Computed values

ωB97M-V//ωB97X-D3(BJ) run on gas-phase ion-pair dissociation e⁻ + GaCl3(C2H4) → GaCl2(C2H4)⁺ + Cl⁻ + e⁻ (remark: not checked against measurements) finished: thermodynamic energy threshold E_thr at 0 K = 7.65 eV
LAK on r²SCAN geometries run on amorphous InGaZnO4 of low density (5.53 g/cm³), Zn atom (bonded to 4 O at 1.85 to 2.06 Å), defect-free, quenched sample 7 (remark: such values missed their lab check; a learned potential made the glass) finished: ⁶⁷Zn NMR quadrupolar coupling parameter C_Q = -26.1 MHz
r²SCAN run on Cu substituting for Si at the Σ5 (210)[001] symmetric tilt grain boundary in diamond-cubic Si, substituting for Si 1.9 Å from the boundary plane, charge 0, one solute atom per 0.99 nm² (remark: not checked against measurements) finished: ΔE_seg (bulk Si substitutional reference, negative = exothermic segregation) = -0.07 eV
r²SCAN+rVV10//rev-vdW-DF2 run on CHCHCCHO adsorbed on the Ru(10-15) surface (remark: the same calculation in rev-vdW-DF2 missed its lab check) finished: formation energy relative to CH4(g), H2O(g) and H2(g) = 3.44 eV
r²SCAN+rVV10 run on SiMe3(NHSiMe3) adsorbed on α-quartz SiO2(0001) with 9.7 geminal silanols per nm², coverage 0.70 per nm², intact (remark: this method missed its lab check) finished: E_slab+ads − E_slab − E_ads,free = -0.77 eV
transition-state theory on ωB97M-V//r²SCAN+rVV10 run on amorphous Al2O3 with 7.2 OH per nm², reaction HfI4 → HfI3* + I*, 1.11 nm² cell, gas at 10 Pa (remark: r2SCAN+rVV10 missed its lab check on sticking probabilities; includes a surface proton's move; one patch of a glass that a learned potential made; other bonds change too; the slab has a lower form) finished: log10(k/s⁻¹) from the adsorbed state at 250 °C = 10.3
ωB97M-V//PBE0-D3(BJ) run on the gas-phase reaction WO2 → WO + O (remark: not checked against measurements; unsure, as CCSD(T) disagrees; spin-contaminated; spin-orbit coupling is treated only roughly; a ground state's spin is unsure) finished: molar reaction enthalpy at 298 K = 632.4 kJ mol⁻¹
scalar-relativistic ωB97M-V run on an isolated pair of neutral Be and Mg atoms, lowest electronic state found, classical scattering by the repulsive part of the potential, by centre-of-mass energy (remark: not checked against measurements) finished: momentum-transport cross section for collisions at 100 eV = 1.47 Å², momentum-transport cross section for collisions at 300 eV = 0.702 Å², momentum-transport cross section for collisions at 1000 eV = 0.245 Å², momentum-transport cross section for collisions at 3000 eV = 0.0764 Å²